Task: estimate the DD-PBE0 on HSE06 geometries result for the complex formed by cadmium replacing gallium and indium replacing gallium in hexagonal gallium mononitride (charge +1, spin 1, about C1 symmetry, nucleus: Ga with 4 N at 1.94 Å, 3.9 Å from the atom with the most spin).
Answer: nuclear quadrupole coupling constant (NQCC) of gallium-69 8.35 MHz and integrated spin magnetization in the atom's Voronoi volume -0.003 electrons